Calculated properties

At the r²SCAN level, CaGd2BeO5 [Pna21] shows an average volume per atom of 12 Å^3/atom.

According to the study of adsorption in the RPA (on RPBE's orbitals and structures), HfGaGe(010) surface [#63] has a RPA energy of atop CO relative to its most stable non-atop site of -0.55 eV.

According to r2SCAN, with a core hole, MgCdTeSe [#160] (element: Cd) has a mean Cd 3d5/2 BE (with core hole) of 404.69 eV and a span of 3d5/2 XPS binding energies over all cadmium sites of 0.00 eV.

At the r²SCAN level, Sr2HoBiO6 [#14] shows a crystal density of 7.27 g/cc and a signed distance to the hull of all other phases (positive above) of -50 meV per atom.

At the r²SCAN level, carbon dissolved at low concentration in HfTaN2 [#57] shows a heat of solution of carbon on the nitrogen sublattice of -0.99 eV, a ΔH_sol(C on N site) at saturation of 0.01 eV and a change in supercell volume on replacing one nitrogen atom with carbon of 1.3 Å³.

At the HSE06 level, Gd3YO6 [R-3] shows a calculated Eg^dir of 5.55 eV.

At the r²SCAN level, VNi4Zn3 [#139] shows a largest site-resolved magnetic moment of 1.53 Bohr magnetons, a saturation magnetisation μ_0M_s of 0.35 T, a modulus of the electron spin polarization P(EF) of 47 % and an energy of the lowest non-ferromagnetic order relative to the ferromagnetic state of 80 meV per magnetic atom.

According to r2SCAN+rVV10, the (112) surface of La4Zn3Bi8 [I-42m] has a surface formation energy of 0.8 J m-2.